With PBEsol, we obtain for monoclinic FeMoCo16 (space group C2/m, #12) an average distance between Fe and its 12 nearest neighbours of 2.479 Å and an average distance between Mo and its 12 nearest neighbours of 2.506 Å. With PBEsol, we obtain for a (110) film of MnNi2Al3 (about 8 Å thick, with Zn for the outermost Al) a net magnetic moment μ of 0.49 Bohr magnetons per atom. Calculations on the (11-20) face of rhombohedral BaOsF6 (space group R-3, #148) (11.2 Å thick film) with HISS yield a net magnetic moment μ of 0.25 Bohr magnetons per atom. Calculations on monoclinic Lu3ScGe4 (space group Cm, #8) with r2SCAN yield a theoretical band gap of 0.00 eV. Calculations on the K_Ba defect in hexagonal BaSi2 (space group P6/mmm, #191) (1 in every 12 substituted) with N12 yield a ΔE_sub of 1.76 eV. Calculations on the (100) face of tetragonal BaAu2ZnIn (space group I-4m2, #119) (6.7 Å thick film) with r2SCAN yield a density of states N(E) averaged over approximately E_F ± 0.2 eV of 0.433 states/eV per atom. When bulk V5Si3 (I4/mcm) is measured, the band gap is 0 eV (metallic, no gap). With HSEsol, we obtain for the (101) surface of V5Si3 (space group I4/mcm) (6.3 Å film) a theoretical band gap of 0.00 eV. Calculations on the (001) face of tetragonal Mg2Ni4C (space group I4_1/amd, #141) (5.6 Å thick film) with PBEsol yield a surface formation energy of 1.56 J m-2. Calculations on the neutral V_Ba defect in cubic BaB6 (space group Pm-3m, #221) (in the boron-rich limit, using a cell of 28 atoms) with PBEsol (remark: doubtful) yield a defect formation energy of 3.03 eV. With r2SCAN+SOC, we obtain for P substituting for Si (site 7 of 10) in SnGe3Si10 (space group R3m) (1 in 30) a density of states N(E) averaged over approximately E_F ± 0.4 eV of 0.135 states/eV per atom. With HSE06, we obtain for Ag substituting for Pb (7-fold site) in Pb3Zr2TiO9 (space group Cm) (1 in 9) (remark: doubtful: it includes the strain energy of another functional's geometry) a ΔE_sub of 3.50 eV. With r2SCAN+D3(BJ), we obtain for monoclinic V2Sn2S3Se5 (space group Cm, #8) (remark: doubtful) a ΔH_f of -0.68 eV per atom.